DFT results

[r2SCAN+rVV10] a shorted capacitor of polar (Pca21) HfO2 (111) between Pt(111) electrodes, 6 cation planes thick, fcc Pt strained to fit the film, abrupt single-domain model, polarization counted from cubic fluorite (remark: not checked against measurements): mean bulk cation–anion polar displacement along the out-of-plane direction = 0.17 Å
[r2SCAN+rVV10] (001)-oriented o-Hf0.5Zr0.5O2 (Pca2_1) between two shorted SrVO3(001) electrodes terminated by VO2 planes, 8 cation planes thick, ordered alloy, cubic perovskite SrVO3 strained to fit the film, abrupt single-domain model, polarization counted from cubic fluorite (remark: not checked against measurements): mean bulk cation–anion polar displacement along the out-of-plane direction = 0.29 Å
[r2SCAN+rVV10] wurtzite-structured GaN(0001) thin film with titanium (0001) top and bottom electrodes shorted together, 8 cation planes thick, hcp Ti strained to fit the film, single domain (remark: not checked against measurements): mean bulk cation–anion polar displacement along the out-of-plane direction = 0.64 Å
[r2SCAN+rVV10] a shorted capacitor of wurtzite AlN (0001) between SrO-ended SrNbO3(001) electrodes, 8 cation planes thick, cubic perovskite SrNbO3 strained to fit the film, abrupt single-domain model (remark: not checked against measurements): mean bulk cation–anion polar displacement along the out-of-plane direction = 0.59 Å
[r2SCAN+rVV10] tetragonal PbTiO3(001) thin film (space group P4mm) with silver (001) top and bottom electrodes shorted together, 17 cation planes thick, ending in PbO, fcc Ag strained to fit the film, abrupt single-domain model (remark: not checked against measurements): mean bulk cation–anion polar displacement along the out-of-plane direction = 0.41 Å
[r2SCAN+rVV10] FE Hf0.5Zr0.5O2(111) (Pca2_1) between (111)-oriented silver plates with no voltage across them, single-domain ordered-alloy film of 6 cation layers, abrupt interfaces, fcc-Ag coherently strained to the film, cubic fluorite as the polarization reference (remark: not checked against measurements): mean bulk cation–anion polar displacement along the out-of-plane direction = 0.17 Å
[r2SCAN+rVV10] a shorted capacitor of polar (Pca21) HfO2 (001) between C-ended TaC(111) electrodes, 8 cation planes thick, rock-salt TaC strained to fit the film, single domain, polarization counted from cubic fluorite (remark: not checked against measurements): mean bulk cation–anion polar displacement along the out-of-plane direction = 0.29 Å
[r2SCAN+rVV10] tetragonal BaTiO3(001) thin film (space group P4mm) with vanadium (001) top and bottom electrodes shorted together, 16 cation planes thick, ending in TiO2 below and BaO above, bcc V strained to fit the film, abrupt single-domain model, polarized away from the top interface, reached by spontaneous reversal from the opposite polarity (remark: not checked against measurements): mean bulk cation–anion polar displacement along the out-of-plane direction = 0.14 Å
[r2SCAN+rVV10] tetragonal KNbO3(001) thin film (space group P4mm) with aluminum (001) top and bottom electrodes shorted together, 16 cation planes thick, ending in NbO2 below and KO above, fcc Al strained to fit the film, abrupt single-domain model, polarized toward the top interface (remark: not checked against measurements): mean bulk cation–anion polar displacement along the out-of-plane direction = 0.14 Å
[r2SCAN+rVV10] a shorted capacitor of wurtzite AlN (0001) between N-ended TiN(111) electrodes, 8 cation planes thick, rock-salt TiN strained to fit the film, abrupt single-domain model (remark: not checked against measurements): mean bulk cation–anion polar displacement along the out-of-plane direction = 0.59 Å
[r2SCAN+rVV10] a shorted capacitor of tetragonal (P4mm) BaTiO3 (001) between Ru-ended RuAl(001) electrodes, 16 cation planes thick, ending in TiO2 below and BaO above, CsCl-type RuAl strained to fit the film, abrupt single-domain model, polarized away from the top interface (remark: not checked against measurements): mean bulk cation–anion polar displacement along the out-of-plane direction = 0.14 Å
[r2SCAN+rVV10] wurtzite-type Al0.67Sc0.33N(0001) capacitor with Ti-terminated TiN(111) electrodes at zero bias, 16 cation planes in the film, cation-ordered with zigzag chains of the minority species, lattice mismatch taken up by straining the rock-salt TiN, sharp-interface monodomain model (remark: not checked against measurements): mean bulk cation–anion polar displacement along the out-of-plane direction = 0.50 Å
[r2SCAN+rVV10] BaTiO3(001) thin-film capacitor (polar tetragonal P4mm phase) with Ir-terminated IrAl(001) electrodes at zero bias (short circuit), 16 cation planes thick, ending in TiO2 below and BaO above, CsCl-type IrAl strained to fit the film, abrupt single-domain model, polarized away from the top interface (remark: not checked against measurements): mean bulk cation–anion polar displacement along the out-of-plane direction = 0.14 Å
[r2SCAN+rVV10] short-circuited Pd(111)/ZrO2(001)/Pd(111) capacitor with a polar Pca2_1 film, monodomain ferroelectric 8 cation layers thick, fcc Pd strained to be commensurate with it, sharp interfaces, zero of polarization at cubic fluorite (remark: not checked against measurements): mean bulk cation–anion polar displacement along the out-of-plane direction = 0.29 Å
[r2SCAN+rVV10] FE Hf0.5Zr0.5O2(111) (Pca2_1) between (111)-oriented rhodium plates with no voltage across them, single-domain ordered-alloy film of 4 cation layers, abrupt interfaces, fcc-Rh coherently strained to the film, cubic fluorite as the polarization reference (remark: not checked against measurements): mean bulk cation–anion polar displacement along the out-of-plane direction = 0.17 Å
[r2SCAN+rVV10] a shorted capacitor of tetragonal (P4mm) BaTiO3 (001) between Pt(001) electrodes, 9 cation planes thick, ending in TiO2, fcc Pt strained to fit the film, abrupt single-domain model, polarity named as it started (remark: not checked against measurements): mean bulk cation–anion polar displacement along the out-of-plane direction = 0.14 Å
[r2SCAN+rVV10] (001)-oriented SrRuO3/P4mm-BaTiO3/SrRuO3 heterostructure with SrO-terminated electrodes under short-circuit boundary conditions, 9 cation planes thick, ending in TiO2, cubic perovskite SrRuO3 strained to fit the film, abrupt single-domain model, polarity named as it started (remark: not checked against measurements): mean bulk cation–anion polar displacement along the out-of-plane direction = 0.14 Å
[r2SCAN+rVV10] shorted MIM capacitor with a wurtzite Al0.67Sc0.33N(0001) dielectric and Al(111) electrodes, 8 cation planes thick, ordered alloy with zigzag chains of the rarer cation, fcc Al strained to fit the film, abrupt single-domain model, with 1/3 F added for each outermost cation at its top interface, polarized away from the top interface (remark: not checked against measurements): mean bulk cation–anion polar displacement along the out-of-plane direction = 0.50 Å
[r2SCAN+rVV10] polar o-phase (Pca21) ZrO2(001) with CoAl(110) top and bottom contacts shorted together, 8-cation-layer monodomain film, abrupt interfaces, CsCl-type CoAl electrodes strained to match, cubic fluorite as the polarization reference (remark: not checked against measurements): mean bulk cation–anion polar displacement along the out-of-plane direction = 0.29 Å